crystal; method; remark; helper's share of the nitride's rate; log10 of the nitride's etch rate in nm/min; log10 of the selectivity for nitride
HF with trifluoroacetic acid, 230 °C, 10000 Pa; B3LYP-D3(BJ) saddle energies with OrbMol vibrations in Eyring rates; the pressure is the additive's, beside 1,000 Pa of HF; 0.99; -1.11; 5.01